{"compound": "V on W's site in amorphous W64B20N16", "system": "mean over sites", "method": "PBEsol on r2SCAN geometries", "remark": "not checked against measurements; a learned potential made the glass", "substitution energy (against bulk V and bulk W) [eV]": -0.85}
{"compound": "single Pd_Si defect 1.9 Å beneath the Si-terminated NbSi2(10-12) surface", "method": "r2SCAN+rVV10 on rescaled rev-vdW-DF2 geometries", "remark": "the same calculation in rev-vdW-DF2 missed its lab check on pure metals", "substitution energy (Pd taken from solid Pd, Si returned to solid Si) [eV]": 1.29, "segregation energy (from the like site 4.1 Å deep, negative if this site is favored) [eV]": -0.27}
{"compound": "Zr substituting for one Ti atom 4.2 Å below the (100) surface of TiN", "method": "BEEF-vdW on rescaled rev-vdW-DF2 geometries", "remark": "the same calculation in rev-vdW-DF2 missed its lab check on pure metals", "substitution energy (Zr taken from solid Zr, Ti returned to solid Ti) [eV]": 0.47}
{"compound": "Sb atom occupying an Zr site in amorphous Ru50Zr50", "system": "avg. over sites", "method": "RPBE on r2SCAN geometries", "remark": "not checked against measurements; a learned potential made the glass; only 1 site gave a value", "substitution energy (against bulk Sb and bulk Zr) [eV]": 0.74}
{"compound": "hafnium replacing one tantalum atom 3.3 Å below the nitrogen-terminated (10-11) face of ε-phase TaN", "method": "RPBE on rescaled rev-vdW-DF2 geometries", "remark": "the same calculation in rev-vdW-DF2 missed its lab check on pure metals", "substitution energy (Hf taken from solid Hf, Ta returned to solid Ta) [eV]": -0.60}
{"compound": "Sb in place of one Ti atom 4.6 Å below the Si/Ti-terminated C54-TiSi2(131) surface", "system": "axes a < b < c", "method": "rev-vdW-DF2", "remark": "this method missed its lab check on pure metals", "substitution energy (Sb taken from gaseous SbH3 minus 3/2 H2, Ti returned to solid Ti) [eV]": 3.07}
{"compound": "Nb_Al defect in the topmost plane of the Al-terminated (100) surface of NiAl", "method": "r2SCAN+rVV10 on rescaled rev-vdW-DF2 geometries", "remark": "the same calculation in rev-vdW-DF2 missed its lab check on pure metals; the clean slab may be magnetic", "substitution energy (Nb taken from solid Nb, Al returned to solid Al) [eV]": 1.26}
{"compound": "single S-for-Ti substitution 0.2 Å under the mixed Si–Ti termination of Ti5Si3(0001)", "system": "structural relaxation displaces sulfur from the site", "method": "r2SCAN+rVV10 on rescaled rev-vdW-DF2 geometries", "remark": "the same calculation in rev-vdW-DF2 missed its lab check on pure metals; the slab may have a lower magnetic state", "substitution energy (S taken from gaseous H2S minus H2, Ti returned to solid Ti) [eV]": -1.02, "segregation energy (from the like site 5.1 Å deep, negative if this site is favored) [eV]": -1.44}
{"compound": "Rh in place of one Ti atom 2.2 Å below the Ti(0001) surface", "method": "r2SCAN+rVV10 on rescaled rev-vdW-DF2 geometries", "remark": "the same calculation in rev-vdW-DF2 missed its lab check on pure metals; magnetic, but relaxed without spin", "substitution energy (Rh taken from solid Rh, Ti returned to solid Ti) [eV]": -1.02, "segregation energy (from the like site 4.5 Å deep, negative if this site is favored) [eV]": 0.02}
{"compound": "δ-Ni2Si(100) slab in which one Si atom 0.6 Å below the Ni-terminated surface is replaced by Ir", "system": "indexed with b < a < c", "method": "RPBE on rescaled rev-vdW-DF2 geometries", "remark": "the same calculation in rev-vdW-DF2 missed its lab check on pure metals; the clean slab may be magnetic", "substitution energy (Ir taken from solid Ir, Si returned to solid Si) [eV]": 2.22}
{"compound": "single Hf-for-Ru substitution 2.1 Å under the mixed Al–Ru termination of RuAl(110)", "method": "BEEF-vdW on rescaled rev-vdW-DF2 geometries", "remark": "the same calculation in rev-vdW-DF2 missed its lab check on pure metals", "substitution energy (Hf taken from solid Hf, Ru returned to solid Ru) [eV]": -0.60, "segregation energy (from the like site 4.2 Å deep, negative if this site is favored) [eV]": -0.85}
{"compound": "Sn substituted for one Mo atom 2.3 Å beneath the Mo/Si-terminated tetragonal MoSi2(110) surface", "method": "RPBE on rescaled rev-vdW-DF2 geometries", "remark": "the same calculation in rev-vdW-DF2 missed its lab check on pure metals", "substitution energy (Sn taken from solid α-Sn, Mo returned to solid Mo) [eV]": 4.63, "segregation energy (from the like site 4.6 Å deep, negative if this site is favored) [eV]": -1.00}
{"compound": "Ga on Ru's site in amorphous Ru70Ta30", "system": "mean over sites", "method": "PBEsol on r2SCAN geometries", "remark": "not checked against measurements; a learned potential made the glass", "substitution energy (against bulk Ga and bulk Ru) [eV]": -0.49}
{"compound": "Rh in place of one Si atom 2.1 Å below the Ru/Si-terminated CsCl-type RuSi(110) surface", "method": "BEEF-vdW on rescaled rev-vdW-DF2 geometries", "remark": "the same calculation in rev-vdW-DF2 missed its lab check on pure metals", "substitution energy (Rh taken from solid Rh, Si returned to solid Si) [eV]": 1.95, "segregation energy (from the like site 4.2 Å deep, negative if this site is favored) [eV]": -0.20}
{"compound": "Si on Nb's site in amorphous NbN", "system": "mean over sites", "method": "PBEsol on r2SCAN geometries", "remark": "not checked against measurements; a learned potential made the glass", "substitution energy (against bulk Si and bulk Nb) [eV]": 1.96}
{"compound": "H in place of one Si atom 5.0 Å below the Ni/Si-terminated NiSi(010) surface", "system": "axes b < a < c, H sits at the side of the vacancy, whose formation is included", "method": "r2SCAN+rVV10 on rescaled rev-vdW-DF2 geometries", "remark": "the same calculation in rev-vdW-DF2 missed its lab check on pure metals", "substitution energy (H taken from gaseous ½ H2, Si returned to solid Si) [eV]": 1.52}
{"compound": "single Pd_Si defect 4.5 Å beneath the Si-terminated CoSi2(111) surface", "method": "rev-vdW-DF2", "remark": "this method missed its lab check on pure metals; the thin clean slab is slightly more stable with its upper planes slid", "substitution energy (Pd taken from solid Pd, Si returned to solid Si) [eV]": 0.76, "segregation energy (from the like site 6.1 Å deep, negative if this site is favored) [eV]": -0.01}
{"compound": "Rh in place of one Cu atom in the top plane of the Cu(110) surface", "method": "RPBE on rescaled rev-vdW-DF2 geometries", "remark": "the same calculation in rev-vdW-DF2 missed its lab check on pure metals", "substitution energy (Rh taken from solid Rh, Cu returned to solid Cu) [eV]": 0.54, "segregation energy (from the like site 3.7 Å deep, negative if this site is favored) [eV]": 0.63}
{"compound": "H substituting for one Ir atom 2.2 Å beneath the stepped Ir(211) surface", "system": "H relaxed to one side of the vacancy, including the energy of vacancy formation", "method": "rev-vdW-DF2", "remark": "this method missed its lab check on pure metals; metastable, as the impurity lies lower away from the site", "substitution energy (H taken from gaseous ½ H2, Ir returned to solid Ir) [eV]": 1.30, "segregation energy (from the like site 4.6 Å deep, negative if this site is favored) [eV]": -0.75}
{"compound": "Rh_Ir in IrSi(011) (Si-terminated, site depth 0.8 Å)", "system": "indexed with b < a < c", "method": "RPBE on rescaled rev-vdW-DF2 geometries", "remark": "the same calculation in rev-vdW-DF2 missed its lab check on pure metals", "substitution energy (Rh taken from solid Rh, Ir returned to solid Ir) [eV]": -0.34, "segregation energy (from the like site 3.5 Å deep, negative if this site is favored) [eV]": -0.01}
{"compound": "Na atom occupying an Zr site in amorphous Cu50Zr50", "system": "avg. over sites", "method": "PBEsol on r2SCAN geometries", "remark": "not checked against measurements; a learned potential made the glass; only 1 site gave a value", "substitution energy (against bulk Na and bulk Zr) [eV]": 1.72}
{"compound": "Li atom occupying an Ru site in amorphous Ru50Ti50", "system": "avg. over sites", "method": "r2SCAN meta-GGA", "remark": "not checked against measurements; a learned potential made the glass", "substitution energy (against bulk Li and bulk Ru) [eV]": 1.01}
{"compound": "B on Ru's site in amorphous Ru72B28", "system": "mean over sites", "method": "r2SCAN meta-GGA", "remark": "not checked against measurements; a learned potential made the glass", "substitution energy (against bulk B and bulk Ru) [eV]": 0.53}
{"compound": "Re atom occupying an W site in amorphous W36Si14N50", "system": "avg. over sites", "method": "RPBE on r2SCAN geometries", "remark": "not checked against measurements; a learned potential made the glass", "substitution energy (against bulk Re and bulk W) [eV]": 0.28}
{"compound": "I in place of one Si atom in the top plane of the Si/Ti-terminated TiSi(210) surface", "system": "axes b < c < a, I relaxes off the site", "method": "BEEF-vdW on rescaled rev-vdW-DF2 geometries", "remark": "the same calculation in rev-vdW-DF2 missed its lab check on pure metals", "substitution energy (I taken from gaseous HI minus ½ H2, Si returned to solid Si) [eV]": -0.59, "segregation energy (from the like site 5.0 Å deep, negative if this site is favored) [eV]": -4.72}
{"compound": "Re atom occupying an Ta site in amorphous Ta50N32O18", "system": "avg. over sites", "method": "PBEsol on r2SCAN geometries", "remark": "not checked against measurements; a learned potential made the glass", "substitution energy (against bulk Re and bulk Ta) [eV]": 1.35}
{"compound": "Hf atom occupying an Ru site in amorphous Ru70Ta30", "system": "avg. over sites", "method": "PBEsol on r2SCAN geometries", "remark": "not checked against measurements; a learned potential made the glass", "substitution energy (against bulk Hf and bulk Ru) [eV]": -0.04}
{"compound": "Ru(10-10) with one Ru atom 0.7 Å below the surface replaced by Ir", "method": "rev-vdW-DF2", "remark": "this method missed its lab check on pure metals", "substitution energy (Ir taken from solid Ir, Ru returned to solid Ru) [eV]": -0.30, "segregation energy (from the like site 4.6 Å deep, negative if this site is favored) [eV]": -0.06}
{"compound": "Na atom occupying an Ni site in amorphous Ni50Ta50", "system": "avg. over sites", "method": "PBEsol on r2SCAN geometries", "remark": "not checked against measurements; a learned potential made the glass; only 2 sites gave a value", "substitution energy (against bulk Na and bulk Ni) [eV]": 3.83}
{"compound": "Nb(110) with one Nb atom 2.2 Å below the surface replaced by Rh", "method": "RPBE on rescaled rev-vdW-DF2 geometries", "remark": "the same calculation in rev-vdW-DF2 missed its lab check on pure metals", "substitution energy (Rh taken from solid Rh, Nb returned to solid Nb) [eV]": -0.86, "segregation energy (from the like site 4.6 Å deep, negative if this site is favored) [eV]": 0.46}
{"compound": "Rh(111) with one Rh atom 4.3 Å below the surface replaced by Sc", "method": "BEEF-vdW on rescaled rev-vdW-DF2 geometries", "remark": "the same calculation in rev-vdW-DF2 missed its lab check on pure metals", "substitution energy (Sc taken from solid Sc, Rh returned to solid Rh) [eV]": -2.06}
{"compound": "Y on Nb's site in amorphous Ni60Nb40", "system": "mean over sites", "method": "PBEsol on r2SCAN geometries", "remark": "not checked against measurements; a learned potential made the glass; only 2 sites gave a value", "substitution energy (against bulk Y and bulk Nb) [eV]": 0.27}